DFT results

At the r2SCAN+D4 level, In_Se× (site 7 of 8) in In₇GaSe₈ (No. 156) (48 atoms/cell) (remark: doubtful) shows a total spin magnetic moment of the cell of 0.330 μB and a highest spin moment of any atom of 0.040 μB.

According to BLYP, V_Te× (site 5 of 5) in a sheet of Sb₄STe₅ (20 atoms/cell) (remark: doubtful) has an electron affinity of 4.0 eV.

According to HSE06, Cuᵢ× in FeTeO₃F (No. 14) (pure-element reservoirs, 48-atom supercell) (remark: not the ground state; doubtful: it includes the strain energy of another functional's geometry) has a formation energy E_f of 1.3 eV.

According to GAM, the (100) surface of Mn₃Ga₂Al (No. 65) (slab thickness = 7.6 Å) has a highest spin moment of any atom of 3.803 μB.